First-principles data

Si0.5Ge0.5(100) with OH bound to the Si and H bound to the Ge of every dimer, alternately on either side of the row, recoil ejection of Si(OH) from the surface, kick along the outward normal to the group Si(OH) as a whole, which has 2 Si-Ge and 1 Si-Si bonds to the surface and whose Si lies 2.13 Å below the highest atom, 1.22 nm² cell at 0 K
functional: r²SCAN
mean d_Si-Ge to the surface prior to the kick: 2.44 angstrom
length of its Si-Si bond to the surface (before the kick): 2.37 Å
Si–O distance inside the group before the recoil kick: 1.66 angstrom
O–H distance inside the group before the recoil kick: 0.96 angstrom
total QTAIM charge of the group prior to recoil: 0.24 e